At the r2SCAN level, tetragonal PdSr6Ba (space group #87) shows a formation energy of -0.13 eV/atom.
At the r2SCAN+U level, orthorhombic VZnO3 (space group #63) shows a formation energy of -2.17 eV/atom.